## the reaction RuF* → Ru* + F* on Ru(0001) precovered with 5.9 N per nm², 1.02 nm² cell
rev-vdW-DF2 results
remark: this method puts whole depositions too far uphill
ΔE of reaction with adsorbates at infinite separation: 0.74 eV

## surface reaction between Al(CH3)3Cl* and MoCl4* giving Al(CH3)2Cl* and Mo(CH3)Cl4* on molybdenum (321)
optB88-vdW//rev-vdW-DF2 results
remark: this method puts whole depositions too far uphill
ΔE of reaction with adsorbates at infinite separation: -0.28 eV